First-principles data

diamond cubic silicon (Fd-3m), (Pt(Si)–As(Si)) defect complex, charge 0, spin 1/2, about Cs symmetry, nucleus: As with 3 Si at 2.37 to 2.38 Å and 1 Pt at 2.43 Å, part of the defect, 2.43 Å from the atom with the most spin
functional: DD-PBE0 on HSE06 geometries
quadrupole coupling constant e²qQ/h of ⁷⁵As: -109 MHz
spin density integrated over the atom's Voronoi cell: 0.016 electrons

one H substituting for O in amorphous In-Ga-Zn oxide (In:Ga:Zn = 1:4:1), site-averaged
functional: HSE06 (relaxed in HSE06)
remark: a learned potential made the glass; not checked against measurements; the RPA puts such levels lower in energy; some of its traps are shallow in r2SCAN, and may ionise in a larger cell
transition level ε(1+/1-) measured down from the CBM: -0.48 eV
position of the +1/-1 charge-state transition below the conduction band bottom, once each charge state has taken any downhill hop: -0.55 eV

gas-phase reaction Zn(hfac)2 → Zn(hfac) + hfac, hfac: hexafluoroacetylacetonato
functional: r2SCAN-D4//PBE0-D3(BJ)
remark: not checked against measurements
bond dissociation enthalpy (BDE) at 298 K: 429.7 kJ/mol

aluminum (Fm-3m), Se(Al)
functional: r2SCAN
ΔV_rel, 216-site supercell: 6.5 Å³
shortest defect–Al distance: 2.88 angstrom